Simulation summary

Formula	Space group	Case	Method	Remark	Result
BaMgAu$_2$Zn$_2$ (10-10) surface	P-3m1	film thickness 15.6 Å	optB88-vdW	doubtful: it includes the strain energy of another functional's geometry	surface energy σ 1.31 J/m²
InTaOBr$_4$	C2	-	rVV10	-	formation energy from the elements -1.54 eV/atom
LaNbO$_4$ (0 1 0) surface	Cmc2$_1$	film thickness 14.6 Å	r2SCAN meta-GGA	-	surface energy σ 0.76 J/m²
HfNb$_2$Al$_4$	I4/mmm	-	SevenNet-0 (machine-learned potential)	-	atomic volume 17.7 Å^3/atom
KTaO3	Cmmm	neutral K vacancy, 30-atom cell, from the pure elements	HSE06 hybrid DFT	doubtful: it includes the strain energy of another functional's geometry	ΔE$_f$ 4.75 eV
Na$_3$BrI$_2$ (1 0 0) surface	Immm	film thickness 11.0 Å	rVV10	-	conduction band minimum below the vacuum level 2.76 eV
FeIr4Al3	P4/mmm	neutral Al vacancy (site 2 of 3), 32-atom cell	r2SCAN+rVV10	-	average DOS within approximately ±0.4 eV of the Fermi level 0.164 states/eV per atom; degree of spin polarisation around E$_F$ 30.81 %; total magnetization of the cell 17.69 Bohr magnetons; largest atomic spin magnetic moment 3.463 Bohr magnetons
Co$_2$NiCu$_3$ (11-20) surface	P3m1	film thickness 3.7 Å	vdW-DF-cx	doubtful: it includes the strain energy of another functional's geometry	surface energy σ 2.74 J/m²
CaCu$_4$In	F-43m	neutral In antisite on the Cu site (In$_{Cu}$), periodic cell with 24 atoms	r2SCAN+SOC	-	average DOS within approximately ±0.4 eV of the Fermi level 0.304 states/eV per atom
MgCd2Cl6	C2/m	sheet, 1 layer	SevenNet-l3i5+D3(BJ) (machine-learned potential)	-	cleavage energy 0.20 J/m²
Zr$_2$TiNbN$_4$ (11-20) surface	P-6m2	film thickness 6.1 Å	DFT (PBEsol)	-	average DOS within approximately ±0.2 eV of the Fermi level 0.558 states/eV per atom
SrSeO$_3$ (0 0 1) surface	P2$_1$/m	film thickness 12.5 Å	DFT (PBEsol)	-	conduction band minimum below the vacuum level 2.06 eV
Ba2Sr6Ca	C2/m	(100) surface, 12.6 Å film	r2SCAN+SOC	doubtful	average DOS within approximately ±0.2 eV of the Fermi level 1.501 states/eV per atom
Ta$_3$Mo (1 0 0) surface	Pmma	film thickness 11.5 Å	WC	-	work function 4.79 eV
MgLa$_2$Al$_7$	P-4m2	Pb incorporated on the Al sublattice (Pb$_{Al}$) (site 2 of 5), sublattice concentration 1/28	HSE06 hybrid DFT	-	average DOS within approximately ±0.4 eV of the Fermi level 0.399 states/eV per atom
B$_2$S$_2$O$_9$	-	two-dimensional crystal	HSE06 hybrid DFT	-	conduction band minimum below the vacuum level 1.81 eV